DFT results

formula  symmetry  method  mean atomic volume [Å³/atom]
orthorhombic Pd2PtCo5 intermetallic  Cmmm  DFT-PBEsol  12